Within PET-MAD-S 1.6 (machine-learned potential), tetragonal Cs3H2F in I4/mmm is found to have a bulk modulus of 12 GPa. hexagonal Ta6NiAs2 in P-62m was studied in HISS, where its calculated E_gap equals 0.0 eV. Within r2SCAN, β-tungsten (-1% uniaxial deformation along [111]) is found to have an a-axis lattice constant of 5.055 Å, a ρ of 18.91 g cm⁻³, a mean nearest-neighbour distance of 2.599 Å, a shortest W–neighbor distance in the first coordination shell of 2.528 Å, a distance from tungsten to the furthest atom in its first coordination sphere of 3.106 Å and an average lateral strain of 0.351 %. Measurements on unstrained W (A15, Pm-3n) find a = 5.048 Å (293 K). Measurements on unstrained W (β, cubic, Pm-3n) find a density of 18.97 g/cm³. Within PBEsol, a 2D slab of tin selenide (remark: without LO-TO splitting) is found to have a highest optical phonon frequency at Γ of 199 cm-1. Within PET-OMat-S+D3(BJ) (machine-learned potential), trigonal Hg5ZnSTe5 in P3m1 is found to have a cell volume per atom of 32 A^3/atom. rhombohedral CsCrTe2 in R3m was studied in PBEsol, where its bulk modulus equals 36 GPa. cubic HgMoF6 in Fm-3m was studied in LDA (remark: doubtful: it includes the strain energy of another functional's geometry), where its ΔEf equals -2.2 eV per atom. Within HSE06, tetragonal Tl2VCl5Br in I4mm is found to have a highest spin moment of any atom of 1.239 μ_B. Within HISS, monoclinic Nb2Mo5 in C2/m (-3% biaxial strain parallel to (001)) is found to have a cell volume per atom of 15 A^3/atom. tetragonal Cr4AlGa in P4/nmm was studied in mBEEF, where its average DOS within approximately ±0.4 eV of the Fermi level equals 0.694 states/eV per atom. Within r2SCAN, PdAu2Al4 in R-3m is found to have a ΔEf of -0.4 eV per atom. Within PBEsol, cubic Mo4Au3O12 in Im-3 (+2% biaxial strain parallel to (001)) is found to have an average DOS within approximately ±0.4 eV of the Fermi level of 0.319 states/eV per atom, a ΔE vs. the undeformed cell of 12.60 meV/atom and a mean in-plane stress σ∥ (positive = tensile) of 8.682 GPa.